Computed values

crystal & space group & case & functional & remark & result \\
\hline
Rb2IrCl2Br4 & I4/mmm & - & GGA-PBEsol & doubtful: the smearing may have much effect on the result & degree of spin polarisation around E$_F$ -47.56 %; max. atomic spin moment m$_s$ 0.513 Bohr magnetons \\
NiF$_3$ & Pm-3m, cubic & - & SOGGA & doubtful & degree of spin polarisation around E$_F$ -69.29 %; max. atomic spin moment m$_s$ 0.405 Bohr magnetons \\
RuPd2Au6 & Immm & - & AM05 & - & degree of spin polarisation around E$_F$ -55.71 % \\
NiCoAl$_4$ & P3m1, trigonal & - & LDA & - & degree of spin polarisation around E$_F$ -6.93 %; max. atomic spin moment m$_s$ 0.573 Bohr magnetons \\
cubic ZrCuF$_6$ & - & - & LDA & - & degree of spin polarisation around E$_F$ -100 %; max. atomic spin moment m$_s$ 0.766 Bohr magnetons \\
Cd$_3$MnS$_2$Se$_2$ & R-3m, rhombohedral & - & GGA-PBEsol & - & degree of spin polarisation around E$_F$ 68.34 %; max. atomic spin moment m$_s$ 4.175 Bohr magnetons \\
CeCoSi & P4/nmm, tetragonal & +0.75% uniaxial strain along [001] & GGA-PBEsol & - & degree of spin polarisation around E$_F$ 76.75 %; max. atomic spin moment m$_s$ 0.630 Bohr magnetons; strain energy per atom 0.124 meV atom⁻¹; longitudinal stress in uniaxial tension (+) or compression (−) 0.514 GPa \\
CoIn$_4$Cu$_5$ & P3m1, trigonal & on the lattice of CoAg4Cu5 & SOGGA & doubtful & degree of spin polarisation around E$_F$ -32.01 % \\
TiHf$_2$VO$_8$ & C222, orthorhombic & - & r²SCAN & - & degree of spin polarisation around E$_F$ 98.55 %; max. atomic spin moment m$_s$ 0.876 Bohr magnetons \\
ZrMn$_6$Ge$_6$ & P6/mmm, hexagonal & spins parallel & rVV10 & doubtful & degree of spin polarisation around E$_F$ 8.73 % \\
Rb$_2$TlRuF$_6$ & Fm-3m, cubic & - & r²SCAN & - & degree of spin polarisation around E$_F$ -100 %; max. atomic spin moment m$_s$ 0.841 Bohr magnetons \\
MnPd$_3$ & P6$_3$/mmc, hexagonal & - & GGA-PBEsol & doubtful & degree of spin polarisation around E$_F$ -7.20 % \\